Simulation summary

Cu2NiGeO4 (space group No. 42) by r2SCAN+U => quadrupole coupling size (Ni) 35.1 MHz, highest NQR line (Ni) 17.8 MHz, field gradient Vzz (Ge) 2.44 ×10²¹ V/m², field gradient's asymmetry (Ge) 0.87, quadrupole coupling size (Ge) 11.6 MHz, highest NQR line (Ge) 1.81 MHz
Sr3Pt2P4 (space group No. 12) by r2SCAN meta-GGA => unscreened plasma energy of free electrons 3.50 eV, least unscreened plasma energy over polarisations 1.73 eV, lowest plasmon 14.89 eV, sunlight absorbed by an opaque piece 60 %, daylight through a 10 nm film 38 %, width of hyperbolic range 0.37 eV
La2MgNiO6 (space group R-3) by HSE06 hybrid DFT => theoretical least direct gap 2.93 eV, theoretical band gap with spin-orbit coupling 2.66 eV
ZnIn2GaSn2 (space group Ibam) by r2SCAN meta-GGA => reflectance (450 nm) 81 %, reflectance (550 nm) 81 %, reflectance (633 nm) 80 %, reflectance (650 nm) 79 %
Pd3AuSn2 (space group No. 26) by r2SCAN meta-GGA => permittivity at 633 nm (ε1) -6.4, permittivity at 633 nm (ε2) 14
Ca2Ni3GaSi4 (space group No. 115) by r2SCAN meta-GGA => reflectance (450 nm) 42 %, reflectance (550 nm) 44 %, reflectance (633 nm) 47 %, reflectance (650 nm) 49 %
Ba5Si6 (space group No. 65) by r2SCAN meta-GGA => elastic constant (C44) 21.2 GPa, elastic constant (C55) 45.0 GPa, elastic constant (C66) 10.3 GPa
Cs3Ca2I7 (space group No. 139) by r2SCAN+rVV10 => field gradient Vzz (Ca) -0.37 ×10²¹ V/m², field gradient's asymmetry (Ca) 0.00, quadrupole coupling size (Ca) 0.367 MHz, highest NQR line (Ca) 0.079 MHz
ScZrMo2C3 (space group No. 8) by r2SCAN meta-GGA => reflectance (450 nm) 46 %, reflectance (550 nm) 49 %, reflectance (633 nm) 51 %, reflectance (650 nm) 51 %
Ca3OSe2 (space group No. 15) by r2SCAN meta-GGA => energy of formation -2.5 eV per atom
EuCuScS3 (space group No. 63) by r2SCAN meta-GGA => quadrupole coupling size (Cu) 4.94 MHz, highest NQR line (Cu) 2.64 MHz, field gradient Vzz (Sc) 0.66 ×10²¹ V/m², field gradient's asymmetry (Sc) 0.43, quadrupole coupling size (Sc) 3.51 MHz, highest NQR line (Sc) 0.738 MHz
CeCrOSe2 (space group No. 12) by r2SCAN meta-GGA => theoretical whole band gap of the insulating spin 0.66 eV
La4PrN5 (space group No. 71) by r2SCAN meta-GGA => volume 18 Å³ per atom
Sc3Cu2Ga3 (space group No. 63) by r2SCAN meta-GGA => volume 17 Å³ per atom
NiCrV4O12 (space group No. 1) by r2SCAN+U => quadrupole coupling size (Cr) 16.6 MHz, highest NQR line (Cr) 8.33 MHz
LiPb2YSe4 (space group P2/m) by r2SCAN+rVV10 => distance to the next valence band 0.96 eV